First-principles data

At the one-shot HSE06 on r²SCAN+rVV10 orbitals and geometries level, a substrate-free HfO2 film 6 cation layers thick, cut parallel to the (101) plane of the tetragonal P42/nmc crystal (indexed with a = 3.6 Å, b = 3.6 Å, c = 5.2 Å, no adsorbates, Dy-doped in the first cation layer, 2 Dy on Hf sites and 1 O vacancy per 45 Å² cell) (remark: not checked against measurements; the doped film is only metastable) shows a solution energy (taking up bixbyite Dy2O3 and giving off monoclinic HfO2) of -0.877 eV per Dy.